First-principles data

Calculations on the tetragonal Hf5Te4 (110) surface [I4/m, No. 87] (d_slab = 7.5 Å) with HSE yield a theoretical bandgap of 0.00 eV. With PBEsol+D3(BJ), we obtain for the monazite-type strontium selenate (001) surface (d_slab = 6.9 Å) a theoretical bandgap of 4.01 eV. Calculations on the (110) surface of Ti2W [I4/mmm] (13.5 Å film) with HSE yield a theoretical bandgap of 0.00 eV. Calculations on cubic Au3Zn [Pm-3m, No. 221] with GGA-PBEsol yield a theoretical bandgap of 0.00 eV. Calculations on the (110) surface of Ag7Cu3 [P4/mmm] (8.1 Å film) with HISS yield a theoretical bandgap of 0.00 eV. With HSE, we obtain for Cd2HgZnTe4 [Amm2] a theoretical bandgap of 1.10 eV. Calculations on the (001) surface of ZrTi4 [I4/m] (8.3 Å film) with HSEsol yield a theoretical bandgap of 0.00 eV. With HISS, we obtain for half-Heusler BiCoZr a theoretical bandgap of 1.32 eV. Calculations on the (100) surface of Ga2AlN2P [Imm2] (5.1 Å film) with HISS yield a theoretical bandgap of 2.72 eV. Experimentally, bulk Ir3U (AuCu3 type, Pm-3m) has a band gap of 0 eV (a metal, no gap). With LDA+SOC, we obtain for the cubic Ir3U (111) surface [Pm-3m, No. 221] (d_slab = 6.9 Å) a theoretical bandgap of 0.00 eV. Calculations on the rhombohedral At5K4Na (11-20) surface [R-3m, No. 166] (d_slab = 5.0 Å) with HSE yield a theoretical bandgap of 3.92 eV. Calculations on the orthorhombic Ni5Pt6Si (010) surface [Cmmm, No. 65] (d_slab = 5.8 Å) with DFT-LDA yield a theoretical bandgap of 0.00 eV. Calculations on TaWS3Se [Pm] with DFT-LDA yield a theoretical bandgap of 0.00 eV. Calculations on tetragonal Co2Ge2Y [P4/nmm, No. 129] with GGA-PBEsol yield a theoretical bandgap of 0.00 eV. With vdW-DF, we obtain for the rhombohedral Cd5S4Se (11-20) surface [R-3m, No. 166] (d_slab = 3.8 Å) a theoretical bandgap of 1.12 eV. With HSE, we obtain for Pb2Sn2Se2STe [Amm2] a theoretical bandgap of 0.67 eV. Calculations on hexagonal CoFe2Mn [P-6m2, No. 187] with vdW-DF-C09 yield a theoretical bandgap of 0.00 eV. With r²SCAN, we obtain for the trigonal Al3Co2Ni (11-20) surface [P3m1, No. 156] (d_slab = 8.1 Å) a theoretical bandgap of 0.00 eV. Calculations on tetragonal AlNbTiW [P4mm, No. 99] with HSE yield a theoretical bandgap of 0.00 eV. Calculations on monoclinic AlN3Sc2 [C2/m, No. 12] with GW (G₀W₀@r2SCAN) yield a theoretical bandgap of 1.44 eV. With GW (G₀W₀@r2SCAN), we obtain for BiSbO3 [P21] a theoretical bandgap of 3.03 eV. Calculations on the rhombohedral Ni4PdPt2 (11-20) surface [R3m, No. 160] (d_slab = 5.3 Å) with r²SCAN yield a theoretical bandgap of 0.00 eV. In the lab, bulk NbRh (L1_0, P4/mmm) shows a band gap of 0 eV (a metal, no gap). Calculations on the orthorhombic NbRh (110) surface [Pmma, No. 51] (d_slab = 6.5 Å) with HSEsol yield a theoretical bandgap of 0.00 eV. With r2SCAN+D3(BJ), we obtain for a sheet of Si2Te2I [P-1] (2 layers) a theoretical bandgap of 1.62 eV. Calculations on Hg2ZnSeTe2 [Cm] with HSE yield a theoretical bandgap of 0.47 eV. Calculations on triclinic As3Cd2GePSi [P1, No. 1] with GW (G₀W₀@r2SCAN) yield a theoretical bandgap of 1.29 eV. With r2SCAN+D3(BJ), we obtain for monoclinic CuNb2Se6 [C2/m, No. 12] a theoretical bandgap of 0.00 eV. Calculations on a film with its surfaces parallel to the (10-10) planes of GeMn2 (approx. thickness 14 Å, Ti instead of the outermost Mn) with BEEF-vdW yield a theoretical bandgap of 0.00 eV. With r2SCAN+SOC, we obtain for orthorhombic Mo5Sc [Cmmm, No. 65] a theoretical bandgap of 0.00 eV. With HSE06+D3(BJ), we obtain for orthorhombic BrI5Zr2 [Amm2, No. 38] a theoretical bandgap of 0.70 eV. Calculations on the (11-20) surface of Mg2Pb2SnS5 [R3m] (5.9 Å film) with HSE yield a theoretical bandgap of 1.28 eV. With LDA+U, we obtain for a nanosheet of orthorhombic PuBr3 (plutonium tribromide) [Cmcm, No. 63] (1L) a theoretical bandgap of 1.85 eV.